Simulation summary

## Nb8Mo, (110) film, ~14 Å thick
GAM results
D(E) averaged from about 0.2 eV below to about 0.2 eV above EF: 1.308 states/eV per atom